Computed values

Sr5Si2Sb (#140) | DFT (r2SCAN) | elastic constant (C11) 76.0 GPa | elastic constant (C12) 17.9 GPa | elastic constant (C13) 20.5 GPa | elastic constant (C33) 53.1 GPa | elastic constant (C44) 28.4 GPa | elastic constant (C66) 30.2 GPa
La3Au8Ga3 (C2/m) | DFT (r2SCAN) | elastic constant (C44) 29.1 GPa | elastic constant (C55) 24.3 GPa | elastic constant (C66) 35.9 GPa | elastic constant (C15) -4.1 GPa | elastic constant (C25) -8.4 GPa | elastic constant (C35) 4.4 GPa
BaC2S2O6F6 (#15) | r²SCAN+rVV10 | elastic constant (C46) -0.9 GPa
ZrZnGaAl (#47) | DFT (r2SCAN) | elastic constant (C44) 86.5 GPa | elastic constant (C55) 77.9 GPa | elastic constant (C66) 81.5 GPa
Ir4InBi12 (Im-3) | r²SCAN+rVV10 | elastic constant (C11) 173 GPa | elastic constant (C12) 46.9 GPa | elastic constant (C44) 34.0 GPa
Ba2Pd2Zn3 (#12) | DFT (r2SCAN) | elastic constant (C44) 40.3 GPa | elastic constant (C55) 22.3 GPa | elastic constant (C66) 19.2 GPa | elastic constant (C15) -7.5 GPa | elastic constant (C25) 4.4 GPa | elastic constant (C35) 9.7 GPa
C10H10N4OS (#2) | r²SCAN+rVV10 | elastic constant (C44) 7.1 GPa | elastic constant (C55) 10.3 GPa | elastic constant (C66) 23.6 GPa | elastic constant (C14) 1.1 GPa | elastic constant (C15) 0.6 GPa | elastic constant (C16) -22.1 GPa
Cd2(SO4)(OH)2 (#15) | DFT (r2SCAN) | elastic constant (C46) 0.1 GPa
C8H16Ba2O14 (P-1) | r²SCAN+rVV10 | elastic constant (C44) 18.0 GPa | elastic constant (C55) 13.4 GPa | elastic constant (C66) 11.2 GPa | elastic constant (C14) 3.7 GPa | elastic constant (C15) 2.3 GPa | elastic constant (C16) 6.4 GPa
Pt5SnGe (#123) | DFT (r2SCAN) | elastic constant (C11) 292 GPa | elastic constant (C12) 189 GPa | elastic constant (C13) 167 GPa | elastic constant (C33) 296 GPa | elastic constant (C44) 74.8 GPa | elastic constant (C66) 104 GPa
PtAuGa2 (#12) | DFT (r2SCAN) | elastic constant (C46) 3.8 GPa
MgHf2Ir3 (P4/mmm) | DFT (r2SCAN) | elastic constant (C11) 289 GPa | elastic constant (C12) 94.6 GPa | elastic constant (C13) 144 GPa | elastic constant (C33) 238 GPa | elastic constant (C44) 88.5 GPa | elastic constant (C66) 87.6 GPa
Na3In(PO4)2 (#12) | DFT (r2SCAN) | elastic constant (C46) 9.9 GPa
C11H10N2O4 (#2) | r²SCAN+rVV10 | elastic constant (C44) 4.2 GPa | elastic constant (C55) 5.5 GPa | elastic constant (C66) 9.5 GPa | elastic constant (C14) 0.3 GPa | elastic constant (C15) 4.6 GPa | elastic constant (C16) 4.2 GPa
Ba3Ge2B6O16 (#2) | DFT (r2SCAN) | elastic constant (C45) -15.2 GPa | elastic constant (C46) 7.2 GPa | elastic constant (C56) 4.3 GPa
Yb5Fe4Al17Si6 (#123) | DFT (r2SCAN) | elastic constant (C11) 176 GPa | elastic constant (C12) 36.0 GPa | elastic constant (C13) 56.8 GPa | elastic constant (C33) 171 GPa | elastic constant (C44) 85.1 GPa | elastic constant (C66) 57.7 GPa
Hf2Ti3TaN6 (C2/m) | DFT (r2SCAN) | elastic constant (C46) 37.0 GPa
Ca2Nb2O7 (P21) | DFT (r2SCAN) | elastic constant (C11) 299 GPa | elastic constant (C12) 86.1 GPa | elastic constant (C13) 66.3 GPa | elastic constant (C22) 219 GPa | elastic constant (C23) 72.0 GPa | elastic constant (C33) 178 GPa
Ba2SnGeN (#11) | r²SCAN+rVV10 | elastic constant (C46) -0.4 GPa
Sr8Rh3TaO16 (#82) | DFT (r2SCAN) | elastic constant (C11) 216 GPa | elastic constant (C12) 106 GPa | elastic constant (C13) 97.9 GPa | elastic constant (C33) 205 GPa | elastic constant (C44) 53.5 GPa | elastic constant (C66) 101 GPa
GeSbSe (#12) | r²SCAN+rVV10 | elastic constant (C11) 38.4 GPa | elastic constant (C12) 9.9 GPa | elastic constant (C13) 9.4 GPa | elastic constant (C22) 77.2 GPa | elastic constant (C23) 16.6 GPa | elastic constant (C33) 52.1 GPa
Ti3AlCN MAX phase (#164) | DFT (r2SCAN) | elastic constant (C11) 366 GPa | elastic constant (C12) 73.9 GPa | elastic constant (C13) 98.5 GPa | elastic constant (C33) 324 GPa | elastic constant (C44) 139 GPa | elastic constant (C14) 2.8 GPa
AlIrF6 (#148) | DFT (r2SCAN) | elastic constant (C15) -21.8 GPa
Mg14ZnAl (#38) | DFT (r2SCAN) | elastic constant (C44) 22.9 GPa | elastic constant (C55) 19.8 GPa | elastic constant (C66) 21.6 GPa